Calculated properties

crystal  space group  case  theory  surface energy [J/m²]
pilsenite (Bi₄Te₃)  R3̄m, No. 166  (112̄0) surface, 6.7 Å thick  DFT-PBE  0.4